compound  symmetry  system  functional  computed band gap E_g [eV]  experiment
In5Al2N3Sb4  R3m  -  HSE06  0.00  -
Xe (xenon)  Im-3m, no. 229  shear strain of +1.2% between the [001] and [110] directions  MGGAC  8.15  unstrained Xe (solid, Fm-3m): band gap 9.27 eV